Calculated properties

Within GGA-PBEsol, a (001)-oriented film of Zr<sub>3</sub>Au<sub>2</sub>Zn<sub>4</sub> (t<sub>film</sub> ≈ 14 Å, surface ∥ parent {10-11}_hex, Hg replacing the outermost Zn) is found to have a density of states within about 0.2 eV of the Fermi level of 0.592 states/eV per atom.
Within HSE12s+SOC, ScRu<sub>2</sub>Bi(110) in Fm-3m, no. 225 (6.8 Å thick layer) is found to have a density of states within about 0.2 eV of the Fermi level of 0.522 states/eV per atom.
Within HSE, BaAl<sub>2</sub>Ge<sub>2</sub>(100) in I4/mmm, no. 139 (8.5 Å thick layer) (remark: doubtful) is found to have a density of states within about 0.2 eV of the Fermi level of 0.335 states/eV per atom.
Within GGA-PBEsol, Ti<sub>2</sub>Al(10-10) in P6<sub>3</sub>/mmc, no. 194 (11.7 Å thick layer) is found to have a density of states within about 0.2 eV of the Fermi level of 1.565 states/eV per atom.
Ta<sub>5</sub>Rh<sub>4</sub>Pt(101) in P4/mmm, no. 123 (11.2 Å thick layer) was studied in GGA-PBEsol, where its density of states within about 0.2 eV of the Fermi level equals 0.784 states/eV per atom.
Pt<sub>5</sub>Pd<sub>4</sub>(001) in Immm, no. 71 (11.7 Å thick layer) was studied in r²SCAN, where its density of states within about 0.2 eV of the Fermi level equals 1.815 states/eV per atom.
The (11-20) surface of Ti2RhN in R-3m (4.4 Å film) was studied in HSE, where its density of states within about 0.2 eV of the Fermi level equals 0.682 states/eV per atom.
Within r2SCAN+rVV10, Ti<sub>2</sub>Ni in I4/mmm, no. 139 is found to have a density of states within about 0.2 eV of the Fermi level of 0.692 states/eV per atom and a mean Fermi velocity of 3.767 10⁵ m/s.
Within GGA-PBEsol, TiIrPdCu(110) in F-43m, no. 216 (10.7 Å thick layer) is found to have a density of states within about 0.2 eV of the Fermi level of 0.460 states/eV per atom.
Within GGA-PBEsol, the (100) surface of Zr6MoAg in C2/m (4.7 Å film) is found to have a density of states within about 0.2 eV of the Fermi level of 1.190 states/eV per atom.
Within GGA-PBEsol, YCuBi2(100) in P4/nmm, tetragonal (d_slab = 4.5 Å) (remark: doubtful) is found to have a density of states within about 0.2 eV of the Fermi level of 0.228 states/eV per atom.
Within HSE, Ba<sub>2</sub>TaAs<sub>3</sub>(100) in Cmcm, no. 63 (19.2 Å thick layer) (remark: doubtful) is found to have a density of states within about 0.2 eV of the Fermi level of 0.239 states/eV per atom.
LaIr<sub>2</sub>GeSi(100) in I4mm, no. 107 (8.3 Å thick layer) was studied in HISS, where its density of states within about 0.2 eV of the Fermi level equals 0.248 states/eV per atom.
Within HISS, Ba<sub>2</sub>Mg<sub>2</sub>Ga(010) in C2/c, no. 15 (11.1 Å thick layer) is found to have a density of states within about 0.2 eV of the Fermi level of 0.618 states/eV per atom.
A (100) film of Mo2CoB2 (about 11 Å thick) was studied in HSE, where its density of states within about 0.2 eV of the Fermi level equals 0.448 states/eV per atom.
Within LDA, Sc2Sb in P4/nmm is found to have a density of states within about 0.2 eV of the Fermi level of 0.917 states/eV per atom.
Fe<sub>2</sub>Pd<sub>8</sub>Al(100) in C2/m, no. 12 (6.6 Å thick layer) was studied in GGA-PBEsol, where its density of states within about 0.2 eV of the Fermi level equals 0.733 states/eV per atom, its spin polarisation near the Fermi level equals -38.49 % and its largest spin moment on one atom equals 3.347 μB.
Within optB86b-vdW, Nb<sub>4</sub>Mo(110) in I4/m, no. 87 (20.6 Å thick layer) is found to have a density of states within about 0.2 eV of the Fermi level of 1.124 states/eV per atom.
Within GGA-PBEsol, kotulskite (PdTe) in P63/mmc is found to have a density of states within about 0.2 eV of the Fermi level of 0.507 states/eV per atom and a mean Fermi velocity of 5.900 10⁵ m/s.
Within HSE, VPt<sub>4</sub>Pd<sub>2</sub>(110) in C2/m, no. 12 (10.5 Å thick layer) is found to have a density of states within about 0.2 eV of the Fermi level of 0.499 states/eV per atom.
ScCr2Te4 in C2/m was studied in rev-vdW-DF2, where its density of states within about 0.2 eV of the Fermi level equals 0.560 states/eV per atom, its spin polarisation near the Fermi level equals 42.57 % and its largest spin moment on one atom equals 3.149 μB.
Ba<sub>5</sub>CaMg<sub>4</sub>(101) in P4/mmm, no. 123 (16.7 Å thick layer) was studied in r2SCAN+SOC, where its density of states within about 0.2 eV of the Fermi level equals 1.151 states/eV per atom.
Within optB86b-vdW, HfAuIn(11-20) in P-6m2, no. 187 (11.7 Å thick layer) is found to have a density of states within about 0.2 eV of the Fermi level of 0.772 states/eV per atom.
Within GGA-PBEsol, La3Pt2NiSn3 in P-62m is found to have a density of states within about 0.2 eV of the Fermi level of 0.367 states/eV per atom, a shear modulus (Hill average) of 47.60 GPa, a Young's modulus (Hill average) of 123.2 GPa, an elastic constant C11 of 155.5 GPa, an elastic constant C12 of 59.25 GPa and an elastic constant C13 of 78.70 GPa.